formula & symmetry & case & method & remark & result \\
\hline
Fe$_2$Sr$_2$O$_5$ & Ima2, No. 46 & - & r²SCAN+U and HSE06 & - & high-frequency dielectric constant ε$_∞$ 4.36; ionic dielectric constant ε$_{ion}$ 14.0; refraction index 2.09; birefringence 0.072; R (below E$_g$) 0.124; electronic polarizability α$_e$ 15.4 Å³ per formula unit \\
WMgSr$_2$O$_6$ & I4/m, No. 87 & electrons & HSE06 with spin–orbit coupling & - & thermoelectric power (TEP) at 900 K with doping of 1e+18 per cubic centimetre -805 μV/K; thermoelectric power (TEP) at 900 K with doping of 1e+19 per cubic centimetre -606 μV/K; thermoelectric power (TEP) at 900 K with doping of 1e+20 per cubic centimetre -408 μV/K; thermoelectric power (TEP) at 900 K with doping of 1e+21 per cubic centimetre -212 μV/K \\
Ag2HfTeO6 & R3 & electrons & HSE06 with spin–orbit coupling & - & thermoelectric power (TEP) at 300 K with doping of 1e+18 per cubic centimetre -369 μV/K; thermoelectric power (TEP) at 300 K with doping of 1e+19 per cubic centimetre -182 μV/K; thermoelectric power (TEP) at 300 K with doping of 1e+20 per cubic centimetre -54 μV/K \\
cubic TmRh3C & Pm-3m, #221 & holes & r²SCAN with spin–orbit coupling & The undoped crystal's own electrons and holes change the coefficient by 10 μV/K or more up to 10²⁰ per cm³ at 300 K, up to 10²¹ at 600 K and up to 10²¹ at 900 K, and the second set's often at heavier doping and lower temperature too. Those values, of which some even have their sign reversed, hang on the overlap, and on giving electrons and holes the same relaxation time. r2SCAN can close a real gap. In the DFT code and without spin-orbit coupling, HSE06 gives these bands no gap & thermoelectric power (TEP) at 300 K with doping of 1e+18 per cubic centimetre -11 μV/K; thermoelectric power (TEP) at 300 K with doping of 1e+19 per cubic centimetre -11 μV/K; thermoelectric power (TEP) at 300 K with doping of 1e+20 per cubic centimetre -9 μV/K; thermoelectric power (TEP) at 300 K with doping of 1e+21 per cubic centimetre 38 μV/K \\
SrBiO2F & P21/m & at 300 K & r2SCAN & - & lattice contribution to the thermal conductivity along a within one grain of size 100 nm 1.6 W/m·K; lattice thermal conductivity along the b axis within a single 100 nm grain 3.6 W/m·K; c-axis lattice thermal conductivity of a single 100 nm grain 1.8 W/m·K \\
1:2 ordered perovskite Ta$_2$MgBa$_3$O$_9$ & - & temperature: 600 K & r2SCAN & - & frequency at 50% cumulative lattice thermal conductivity for 100 nm grains 83 cm⁻¹; frequency at 90% cumulative lattice thermal conductivity for 100 nm grains 346 cm⁻¹ \\
B32 GaLi & - & - & r2SCAN & - & Tc with μ* = 0.10 0.00 K; Tc with μ* = 0.16 0.00 K \\
TcP3 & Pnma & - & r2SCAN & - & hole Fröhlich coupling constant 0.36; electron Fröhlich coupling constant 0.34 \\
Zn$_2$Sr$_2$O$_2$SeS & P3m1, No. 156 & - & r2SCAN & - & strongest infrared line wavenumber 338 cm⁻¹; infrared intensity I$_{IR}$ of the strongest IR-active phonon 995 km/mol; summed IR intensity ΣI_IR 3447 km/mol; highest polar LO phonon frequency 611 cm⁻¹ \\
GaMnGe & P4/nmm, No. 129 & Ga 2p core level, reference: gallium, in space group 64 & r2SCAN & - & binding energy relative to the Fermi level 1116.38 eV; core-level shift -0.02 eV; initial-state contribution to the binding energy shift -0.07 eV; final-state contribution to the CLS 0.04 eV \\
Sr2CrO4Cl & Pbcm & - & r²SCAN+U & - & rms displacement of Cl along the a axis at 298 K 0.140 angstrom; rms displacement of Cl along the b axis at 298 K 0.162 angstrom; square root of the c-axis mean-square displacement (MSD) of Cl at 298 K 0.109 angstrom; rms displacement of O along the a axis at 298 K 0.096 angstrom; rms displacement of O along the b axis at 298 K 0.097 angstrom; square root of the c-axis mean-square displacement (MSD) of O at 298 K 0.101 angstrom \\
Rb6AlSb3 & P21/m & - & r²SCAN with spin–orbit coupling & The undoped crystal's own electrons and holes change the coefficient by 10 μV/K or more up to 10¹⁸ per cm³ at 600 K and up to 10¹⁹ at 900 K, and the second set's often at heavier doping and lower temperature too. Those values, of which some even have their sign reversed, hang on the gap, and on giving electrons and holes the same relaxation time. r2SCAN usually makes a gap too narrow. HSE06 gives these bands a gap of 0.89 eV & Seebeck coefficient α at 600 K without doping -534 μV/K; Seebeck coefficient α at 900 K without doping -401 μV/K \\
Al2SnO4 & Ama2 & - & r2SCAN & - & spontaneous polarisation 98.4 μC/cm²; ferroelectric switching barrier (upper bound) 163 meV atom⁻¹; upper bound to the double-well depth of the polar distortion 132 meV atom⁻¹; upper bound on the ideal switching field 67.6 MV/cm; energy difference ΔE (non-polar reference minus polar structure) 132 meV atom⁻¹ \\
CsHS2O6F2 & C2/c & electrons & r²SCAN with spin–orbit coupling & - & thermoelectric power (TEP) at 600 K with doping of 1e+18 per cubic centimetre -512 μV/K; thermoelectric power (TEP) at 600 K with doping of 1e+19 per cubic centimetre -316 μV/K; thermoelectric power (TEP) at 600 K with doping of 1e+20 per cubic centimetre -137 μV/K \\
Sr$_2$Si$_5$N$_8$ & Pmn2$_1$, No. 31 & - & r2SCAN & - & wavenumber of the most intense Raman band 1159 cm⁻¹; percentage of the total Raman spectral area in the strongest line 9; scattering efficiency of the strongest Raman line 18 ×10⁻⁹ per cm per sr; Raman efficiency summed over all modes 200 ×10⁻⁹ per cm per sr; directionally averaged high-frequency permittivity 4.27 \\
aurostibite (AuSb$_2$) & - & - & r2SCAN & - & α$_V$/3 at 100 K 8.5 ppm/K; α$_V$/3 at 200 K 10.3 ppm/K; α$_V$/3 at 300 K 10.7 ppm/K; α$_V$/3 at 400 K 10.8 ppm/K; α$_V$/3 at 500 K 10.9 ppm/K; α$_V$/3 at 700 K 11.1 ppm/K \\